Calculated properties

According to TM, neutral antisite Fe on the In sublattice in Ti₆FeIn₂ intermetallic (P-62m) (27-atom simulation cell) has a density of states within about 0.4 eV of the Fermi energy of 1.238 states/eV per atom. At the GGA-PBEsol level, MoNiAl₁₀ intermetallic (R-3) shows a density of states within about 0.4 eV of the Fermi energy of 0.496 states/eV per atom. At the optB88-vdW level, gamma-Nb₄N₃ (I4/mmm) shows a density of states within about 0.4 eV of the Fermi energy of 0.406 states/eV per atom. According to GGA-PBEsol, SrAu4CuGa2 (R-3m) has a density of states within about 0.4 eV of the Fermi energy of 0.345 states/eV per atom. According to GGA-PBEsol, Ca on the Mg site (site 3 of 3) in Mg₅In intermetallic (C2/m) (substitution level 1/45) (remark: doubtful) has a density of states within about 0.4 eV of the Fermi energy of 0.407 states/eV per atom. According to r2SCAN+SOC, Sn substituting for In (site 2 of 2) in Ti4AuIn3 (P4/mmm) (1 in 12) has a density of states within about 0.4 eV of the Fermi energy of 0.845 states/eV per atom. According to AM05, a neutral Ag vacancy in Pd₄Ag intermetallic (R-3m) (35-atom simulation cell) has a density of states within about 0.4 eV of the Fermi energy of 1.518 states/eV per atom. According to r²SCAN, neutral antisite Sc on the Pd sublattice (site 2 of 2) in ScHfPd₆ intermetallic (P6₃/mmc) (32-atom simulation cell) has a density of states within about 0.4 eV of the Fermi energy of 0.300 states/eV per atom. At the r2SCAN+SOC level, neutral antisite Ta on the Mo sublattice in Ta₂Mo intermetallic (P-3m1) (36-atom simulation cell) shows a density of states within about 0.4 eV of the Fermi energy of 0.967 states/eV per atom. According to BEEF-vdW, PtPd2Cu9 (P4/mmm) has a density of states within about 0.4 eV of the Fermi energy of 0.378 states/eV per atom. At the DFT-LDA level, AgCu intermetallic (R-3m) shows a density of states within about 0.4 eV of the Fermi energy of 0.281 states/eV per atom. At the GGA-PBEsol level, Cd substituting for Al in Sc3Pt2Al (C2/m) (1 in 6) shows a density of states within about 0.4 eV of the Fermi energy of 0.618 states/eV per atom.